r2SCAN run on EuRu₂Ge₂(001) slab (space group I4/mmm), Ge termination above 2 Ru finished: work function = 4.85 eV
r2SCAN run on Ta₂CN(110) slab (space group P4/mmm), Ta₂CN termination above Ta₂CN finished: work function = 3.53 eV